{"compound": "180° domain wall on the (11-20) plane in wurtzite ZnO", "system": "armchair-type inversion domain boundary, (0001) biaxial strain +2%", "method": "r2SCAN+rVV10", "mean Zn bond length in the bulk-like region of a domain [Å]": 1.981, "Zn mean bond length (domain wall) [Å]": 1.982, "avg. Zn bond length, DW migration TS [Å]": 1.996}